First-principles data

Within PET-MAD-S 1.6+D3(BJ) (machine-learned potential), YSc2InN4 [R-3m] is found to have an incompressibility of 183 GPa.